First-principles data

* Mg2Cd2ZnTe5 (R3m): HSE06 calculated minimum vertical band gap 1.967 eV
* tetragonal ordered Cd0.4Zn0.6Te (I-4m2, tetragonal), +1.2% shear, axes [100] and [001]: HSE06 calculated minimum vertical band gap 1.784 eV, E_strained − E_unstrained 0.368 meV/atom, τ 0.313 GPa [experimental value: Cd0.4Zn0.6Te (alloy, zincblende, F-43m): optical gap = 1.7 eV (film, direct, thermally evaporated, annealed at 400 C in Ar, UV-VIS-NIR spectroscopy)]
* tetragonal AlGe2Sb (I-42d, tetragonal): HSE06 calculated minimum vertical band gap 0.931 eV, reciprocal of the direction-averaged inverse hole effective mass 0.104 m₀
* orthorhombic Mg2SnZn2Te5 (Imm2, orthorhombic): LDA calculated minimum vertical band gap 1.354 eV